Computed values

At the DFT-PBEsol level, Cl diffusion along the Σ13 (431)[-111] symmetric tilt grain boundary in fcc Cu (remark: the same calculation in r2SCAN missed its lab check) shows an energy of substitutional Cl relative to the lowest-energy Cl configuration there of 0.00 eV, an excess energy of the Cl_Cu–V_Cu defect complex over the most favorable Cl state there of 0.10 eV and an energy of the Cl interstitial/interstitialcy relative to the lowest-energy Cl configuration there of 0.14 eV.
At the r2SCAN+rVV10 on r2SCAN geometries level, an added lanthanum atom in amorphous SiOₓ at x = 1.75 (charge state +2, EF at midgap, averaged over the lowest-energy site of each cell) (remark: not checked against measurements; the glass is a bond-switching model) shows a solution energy with bulk lanthanum as the reference state of 0.45 eV and a formation energy with μ_La set to the energy of an isolated La atom of -3.77 eV.